First-principles data

crystal  symmetry  theory  remark  frequency of the lowest Γ-point optical mode (negative values denote imaginary frequencies) [cm⁻¹]
IrRuZrSc  F-43m  HSE06  -  170.1
MoWNb2C4  P3m1  PET-OMat-S (machine-learned potential)  -  101.0
CaGeBr4  C2/m  LDA  -  42.79
AlCrMnW  F-43m  MACE-MPA-0 (machine-learned potential)  -  167.2
PbNi5  R32  EAM (force field)  -  -59.91
Hg3BeSeTe3  Pmm2  SOGGA  -  20.31
AlMnAgTe3  Cm  PET-OMat-S+D3(BJ) (machine-learned potential)  not the ground state  29.12
Cu4NiCo  P4/mmm  PBEsol  -  94.08